Calculated properties

| Compound | Space group | System | Method | Remark | Result |
|---|---|---|---|---|---|
| α-cristobalite SiO₂(101) with 4.9 single Si-OH groups per nm² | - | reaction O-InEt2* + O3 → O-InEt(OOOEt)* (oxidant's insertion; following O-H* + InEt3 → O-InEt2* + C2H6; the grafted In is bonded to one O and one OH of the surface), surface supercell of 1.63 nm² | r²SCAN+rVV10 | - | zero-point correction to the reaction energy (from the separated reactants to the product) 0.14 eV |
| wurtzite GaN | P63mc | Cd on Ga's site next to Mg on Ga's site, charge 0, spin 1, about Cs symmetry, nucleus: Ga with 4 N at 1.93 to 1.96 Å, 5.2 Å from the atom with the most spin | PBEsol on HSE06 geometries | - | quadrupole coupling eQVzz/h of ⁶⁹Ga 6.75 MHz; net spin on the atom (in its Voronoi cell) 0.002 electrons |
| amorphous Ga-Zn-O with Ga:Zn = 1:5 | - | defect-free, melt-quenched sample 7 | r²SCAN ΔSCF | such values missed their lab check; a learned potential made the glass | change in the mean binding-energy difference O 1s less Ga 2p (relative to crystalline β-Ga2O3) -0.28 eV; change in the mean binding-energy difference O 1s less Zn 2p (relative to crystalline ZnO) -0.37 eV |
| ZrSi₂ | #63 | vacancy-assisted beryllium migration, on Si's site, paired with a Si vacancy, axes c < a < b, rich limits from the pure elements or spontaneous vacancy formation, competing phases ignored | RPBE on r²SCAN geometries | the same calculation in r2SCAN missed its lab check; diffusion in real samples may be far faster | activation energy of diffusion with equilibrium vacancies (Zr-rich) 1.46 eV; activation energy of diffusion with equilibrium vacancies (Si-rich) 2.29 eV |
| decomposition of surface-bound CH₂C(O)CHC(CH₂)O to surface-bound CH₂C(O)CHC(CH)O and hydrogen adatom on Ir(100) | - | - | harmonic transition-state theory on r²SCAN+rVV10//rev-vdW-DF2 | the same calculation in rev-vdW-DF2 missed its lab check on barriers | log10 of the forward rate constant in s⁻¹ (200 °C) 7.7; log10 of the forward rate constant in s⁻¹ (300 °C) 8.7; log10 of the forward rate constant in s⁻¹ (400 °C) 9.4; log10 of the backward rate constant in s⁻¹ (300 °C, per site at unit coverages) 6.4 |
| CaF₂(111) surface | - | ligand transfer F* + SiCl2(CH3)2 → Cl* + SiFCl(CH3)2, which hands Cl to a top Ca atom (originally bonded to 7 F), cell area 1.52 nm² | rev-vdW-DF2//r²SCAN+rVV10 | r2SCAN+rVV10 missed its lab check on barriers; a lower path may exist | activation barrier (from the adsorbed state) 0.55 eV; transition-state energy (relative to the separated reactants) 0.20 eV; reverse barrier (from an intermediate) 1.19 eV; overall barrier (largest rise from any state to a later one, desorption included) 0.55 eV |
| AlTi | #123 | isolated [100] nanowire with a diameter of 1.28 nm, made, 4-atom-cell indexing, 32-atom axial period of stoichiometry Al₁₆Ti₁₆ | r²SCAN | this method missed its lab check on elements' work functions; magnetic here, unlike the bulk, perhaps spuriously | work function 3.80 eV |
| alpha-quartz GeO₂ | #152 | nitrogen-yttrium pair (N_O–Y_Ge), charge 0, spin 1, about C1 symmetry, nucleus: O with 1 Ge at 1.71 Å and 1 Y at 2.09 Å, 2.82 Å from the atom with the most spin | HSE | - | principal ¹⁷O hyperfine value (smallest in size) -4.32 MHz; principal ¹⁷O hyperfine value (middle in size) -4.51 MHz; principal ¹⁷O hyperfine value (largest in size) -12.8 MHz; core-polarization part of the isotropic ¹⁷O hyperfine coupling 2.16 MHz |
| aqueous TS2 of Si-O bond dissociation in Si(CH₃)(OH)₂-OSiH₃ (low-k organosilicate cluster) by HF | - | 2 further explicit waters, etchant at 1 mol/L, associative path; at this point: 2 H transfers | ωB97M-V/SMD//B3LYP-D4 | - | Si-O Wiberg bond order (bond to the leaving group) 0.48; intrinsic atomic orbital charge on the central Si 1.82 e; intrinsic atomic orbital charge on the leaving O -1.00 e |
| solid Ru(C15H19)2 (C15H19 has SMILES CC(C)c1c[c-](C(C)C)c2ccccc12) | - | hypothetical P21/c molecular crystal with 4 formula units in the primitive cell, packing taken from the Fe analog | rev-vdW-DF2 | - | mean Ru-C bond length 2.204 Å; shortest intermolecular H-H contact 1.97 Å; shortest intermolecular C-H contact 2.68 Å; shortest intermolecular C-C contact 3.62 Å |
| HfO₂, polar orthorhombic Pca21 structure, O sublattice 3.12% vacant with no charge compensation | - | (111) film at 0% biaxial strain, Hf32O62 cell, lowest unconstrained path found for polarization reversal in 32 formula units | r²SCAN+rVV10 | - | volume per cation site (at the transition state) 33.27 Å³; calculated band gap (at the transition state) 1.62 eV |
| Ge-I | - | carbon-vacancy complex (C_Ge–Va_Ge), at the measured lattice, charge -3, spin 1/2, about Cs symmetry, nucleus: Ge with 4 Ge at 2.45 to 2.49 Å, 3.54 Å from the atom with the most spin, mean of 2 alike | DD-PBE0 on HSE06 geometries | - | net spin on the atom (in its Voronoi cell) 0.039 electrons |